Computed values

Compound  Space group  Method  Directional harmonic mean hole mass ⟨1/m$_{h}$*⟩⁻¹ [m_0]
GeSnO$_{3}$  #38  DFT (PBE)  1.775